Simulation summary

O vacancy with 2 La substituting for 2 neighboring Hf near the a-HfO2/a-SiO2 interface, 1.2 Å into the amorphous HfO2 from interface 1 by HISS (remark: one site in one model; shallow levels aren't counted; a nearby site is lower; a lower state of another sort isn't counted) -> stable charge with the Fermi level at the VBM of amorphous HfO2 0.00 e, stable charge with the Fermi level at the CBM of amorphous HfO2 -2 e